Calculated properties

[PBE+D3(BJ)] cubic PbCdCs₂Br₆ (Fm3̄m), +2% equibiaxial strain in (001): volume = 39.0 Å³ per atom
[HSEsol] monoclinic Hf₂N₂O (C2/m): theoretical minimum direct band gap = 3.342 eV
[DFT-r2SCAN] rhombohedral NbErC₂ (R3̄m) (remark: doubtful: it includes the strain energy of another functional's geometry): formation enthalpy = -0.55 eV/atom
[r²SCAN+rVV10] WTe3O12 (Pm), on the lattice of WMo3O12 (remark: doubtful): electronic density of states near the Fermi level (within about 0.4 eV) = 0.217 states/eV per atom
[DFT-PBEsol] GeSe (germanium(II) selenide), nanosheet, -0.8% in-plane uniaxial strain perpendicular to the shortest lattice vector: me* = 0.31 m_e
[DFT-PBE] Sn3SiO8 (Cmmm), +1% biaxial strain in the (100) plane: theoretical minimum direct band gap = 0.942 eV
[DFT-PBEsol] orthorhombic SnHf₂GeO₈ (Immm), P = 7.5 GPa: cell length a = 6.204 Å, unit-cell parameter b = 6.582 Å, lattice parameter c = 6.628 Å, density ρ = 8.298 g/cc, nearest-neighbor distance averaged over all atoms = 1.951 Å, shortest bond length from Sn to its first coordination sphere = 1.987 Å
[DFT (LDA)] orthorhombic VAsCl (Amm2), uniaxially strained by -2.4% along [001]: electronic density of states near the Fermi level (within about 0.4 eV) = 0.801 states/eV per atom, maximum local spin moment = 0.955 μB